Within HSE, BaGeAs₂ [I4̄2d] is found to have a calculated band gap E_g of 0.60 eV.

Within r2SCAN+rVV10, Rb2CuAl4Si2 [I4/mmm] is found to have a calculated band gap E_g of 0.00 eV.

Within G0W0 with spin-orbit coupling, CsLiO [R3̄m] is found to have a calculated band gap E_g of 3.38 eV.

Within r²SCAN, Sc5Pt3 [P63/mcm] is found to have a calculated band gap E_g of 0.00 eV.